r2SCAN meta-GGA predicts that YNiPtGa (P63mc) has a states at the Fermi level of 0.58 per eV per atom.
r2SCAN meta-GGA gives AlIr4La2Si3 (P-4m2, No. 115) a states at the Fermi level of 0.62 per eV per atom.
r2SCAN meta-GGA predicts that ZnGa4Al (C2/c) has a states at the Fermi level of 0.36 per eV per atom.
r2SCAN+rVV10 predicts that U2MgK2Se6 (C2/m, No. 12) has a states at the Fermi level of 0.24 per eV per atom.
r2SCAN meta-GGA predicts that SrNiRuAs2 (I-4m2) has a states at the Fermi level of 0.64 per eV per atom.
r2SCAN meta-GGA gives In8AuLa2 (P4/mmm, No. 123) a states at the Fermi level of 0.43 per eV per atom.
r2SCAN meta-GGA gives CaPt5As (R-3) a states at the Fermi level of 0.55 per eV per atom.
r2SCAN meta-GGA gives AgCu2Pd8 (C2/m, No. 12) a states at the Fermi level of 1.11 per eV per atom.